Computed values

crystal, case, theory, remark, result
"W(110), with half a layer of O in threefold hollows (2×1)", "surface W atom (bonded to 2 O and 10 W, and to O of the adsorbate; 1.1 Å below the adsorbate-free surface's top heavy atom; one of 2 alike) beside reacted MoO2Cl2 (split into ClMoO2 (on W) and Cl (on W)), coverage 0.88 per nm²", r²SCAN ΔSCF on r²SCAN+rVV10 geometries, "its lab check passed, but had no case like this; other products may be lower", "W 4f7/2 binding energy (referenced to the Fermi level, calibrated to one measured line) 31.95 eV; W 4f7/2 BE shift from the substrate signal 0.56 eV; initial-state W 4f7/2 chemical shift referenced to the substrate signal 0.69 eV; screening component of the substrate-referenced tungsten 4f7/2 binding-energy shift -0.13 eV"
amorphous Al2O3 between W(110) electrodes, W atom (bonded to 2 Al at 2.56 to 2.61 Å and 10 W at 2.64 to 3.25 Å; in the electrode's outer plane) in a stack, r²SCAN ΔSCF, "atoms' shifts narrowly missed their lab check; one small model of the interface; the stack has a lower, rebuilt form", "W 4f7/2 BE (vs. E_F, calibrated to one measured line) 30.45 eV; W 4f CLS vs. mean BE inside the electrode -0.65 eV"